crystal; symmetry; system; method; remark; result
intergranular diffusion of Ga in fcc Al along the (321)[-111] symmetric tilt CSL boundary (Σ7); -; -; r2SCAN; this method missed its lab check; "Ea along [-111], with any defect formation energy included 0.91 eV; Ea along [1-45], with any defect formation energy included 0.91 eV"
gaseous Ni(CNMe); -; name: (methyl isocyanide)nickel; ωB97M-V//ωB97X-D3(BJ); -; spin multiplicity of the ground state 1
O monovacancy close to the am-Al2O3/beta-Ga2O3(-201) heterointerface; -; 1.1 Å into the β-Ga2O3 from interface 1, total charge +2, reaction: H in the O vacancy + H on a nearby anion → the vacancy + H2; HISS + transition-state theory with a kT/h prefactor; "one path at one site in one model; the reactants have a lower arrangement; not checked against measurements"; "common logarithm of the forward rate coefficient in s⁻¹, with zero-point correction, at 125 °C 7.7; common logarithm of the forward rate coefficient in s⁻¹, with zero-point correction, at 400 °C 10.0"
Nb; Im-3m, No. 229; freestanding [111]-oriented nanowire, 0.99 nm in diameter,, 12-atom repeat unit; RPBE on rescaled r²SCAN geometries; "the relaxation wasn't fully converged; functionals differ widely on its moments"; maximum atomic magnetic moment 0.00 Bohr magnetons
CH3C adsorbed on Co(0001); -; supercell area of 0.85 nm²; RPBE//rev-vdW-DF2; not checked against measurements; "mean formation energy per adsorbate at 1.2 per nm², against CH4(g) and H2(g) 2.09 eV; mean formation energy per adsorbate at 3.5 per nm², against CH4(g) and H2(g) 2.13 eV; mean formation energy per adsorbate at 4.7 per nm², against CH4(g) and H2(g) 2.16 eV; mean formation energy per adsorbate at 5.9 per nm², against CH4(g) and H2(g) 2.19 eV; mean formation energy per adsorbate at 7.1 per nm², against CH4(g) and H2(g) 2.22 eV; mean formation energy per adsorbate at 8.2 per nm², against CH4(g) and H2(g) 2.32 eV"
3C-SiC; -; N–vacancy defect pair (N_{C}–V_{C}), lowest formation energy configuration for each q; r2SCAN; not checked against measurements; "(0/+1) charge transition level above the VBM 1.45 eV; shift per unit pressure of the (+1/0) defect level measured from the valence band edge, ET − EV 13 meV/GPa; d[EC − ε(+1/0)]/dP -16 meV/GPa"
zincblende InP; -; Be-for-In substitution (Be_{In}), charge state -1, free-carrier scattering neglected, defect concentration 1 × 10²⁰ cm⁻³; PBEsol (partly with r²SCAN force constants) + T-matrix and Boltzmann transport; "the same calculation in r2SCAN missed its lab check on dopants that give free carriers; the defect's scattering is probably a little low"; "mean phonon-defect scattering rate at 0.5 THz (force-constant perturbation only) 0.015 ns⁻¹; mean phonon-defect scattering rate at 1 THz (force-constant perturbation only) 0.49 ns⁻¹; mean phonon-defect scattering rate at 1.5 THz (force-constant perturbation only) 6.6 ns⁻¹; mean phonon-defect scattering rate at 2 THz (force-constant perturbation only) 49 ns⁻¹; mean phonon-defect scattering rate at 3 THz (force-constant perturbation only) 16 ns⁻¹"
pristine am-InGaZnO4 surface; -; "surface Zn atom (bonded to 3 O, and to C and Zn of the adsorbate; 1.4 Å below the adsorbate-free surface's top heavy atom) beside intact adsorbed ZnEt2, coverage 0.86 × 10¹⁴ cm⁻²"; PBEsol ΔSCF on r²SCAN+rVV10 geometries; "its lab check passed, but had no case like this; one small patch, and a learned potential made the glass; its calibration, in a metal, may not carry over; at best metastable, as a reacted form is lower"; Zn 2p3/2 binding energy (referenced to the vacuum level of the adsorbate-free surface, calibrated to one measured line) 1027.25 eV
stack of MoSe2, MoSe2 and WSe2 (bottom to top) in AbA BaB CbC stacking; -; site letters run upward, cations lowercase and anions uppercase, layers constrained to equal in-plane lattice constants; optB86b-vdW; not checked against measurements; "a-axis lattice constant 3.293 angstrom; per-interface interlayer cohesive energy 25.14 meV/Å²; electrostatic potential jump from the vacuum below to the vacuum above 91.7 mV; out-of-plane 2D polarization (positive upward) 0.812 pC/m"
W(CO)6 on unpassivated MgO(100); -; undissociated, 0.71 molecules/nm²; r²SCAN+rVV10; -; "shortest bond from adsorbate W to surface Mg 3.40 angstrom; shortest bond from adsorbate O to surface Mg 2.10 angstrom; shortest bond from adsorbate C to surface O 1.41 angstrom; largest change in W-C bond length on adsorption 0.227 angstrom; largest change in C-O bond length on adsorption 0.096 angstrom"
the gas-phase dissociative ionization e⁻ + AlMe2(nBu) → AlMe2 + nBu⁺ (rearranged) + 2 e⁻; -; -; CCSD(T)//ωB97X-D3(BJ); not checked against measurements; reaction threshold energy from thermochemistry at 0 K 10.51 eV
bare α-Al2O3(0001); -; ordered monolayer of the carboxylic acid C11H5F17O2 (R-COOH → RCOO* + H*, R = 1H,1H,2H,2H-perfluorodecyl, H* on a surface anion), 3.41 molecules per nm², 2 per cell; rev-vdW-DF2; includes a rearrangement of the surface; "number of gauche defects in the tails 0 per cell; average number of bonds formed with the substrate 1.5 per molecule; average O(molecule)–Al(surface) bond distance 1.83 angstrom"
bare molybdenum(110); -; "reaction Mo(NMe2)4 → Mo(NMe2)3* + NMe2* (Mo(NMe2)4 = tetrakis(dimethylamido)molybdenum) at a full inhibitor layer of acetic acid (bound by AcOH → C2H3O* + O* + ½ H2; 3.9 per nm²), surface cell area 1.54 nm²"; rev-vdW-DF2//r²SCAN+rVV10; "not checked against measurements; the inhibitors move aside, over an unknown barrier; the top may be a constrained point on the way into the layer"; "TS energy relative to separated reactants 0.68 eV; ΔETS, inhibited minus uninhibited surface, each at its best site 4.53 eV"
OH⁻-mediated Si–N bond scission in the SiCN model cluster Si(NH2)3-NHSi(CH3)3 in water; -; associative pathway, 3 additional explicit waters, etchant concentration 1 mol/L; PBE0-D3(BJ)/SMD//B3LYP-D4; "this method missed its lab check; ωB97M-V's Si-N barriers are far below those from measured etch rates"; "maximum Gibbs energy rise from the reactants or any minimum to a later transition state at 25 °C 76.4 kJ/mol; decadic logarithm of the Eyring–Polanyi rate per bond in s⁻¹ at 25 °C with etchant at 1 mol dm⁻³ -0.6"
bare copper(111); -; "H2 adsorbed on a full inhibitor layer of 3-hexyne (bound by hexyne → C6H9* + ½ H2; 2.7 per nm²), surface cell area 1.48 nm²"; RPBE//r²SCAN+rVV10; r2SCAN+rVV10 missed its lab check on layers' densities and losses; molecular ΔE_ads (negative for binding) 0.16 eV
cleavage of the Si–H bond in the Si(OSiH3)3–H cluster model of native silicon oxide by NH2O⁻ in aqueous solution; -; associative pathway, 3 additional explicit waters, etchant concentration 1 mol/L; ωB97M-V/SMD//B3LYP-D4; this method missed its lab check; electronic energy of the exit-channel complex relative to the separated-reactant asymptote -150.4 kJ/mol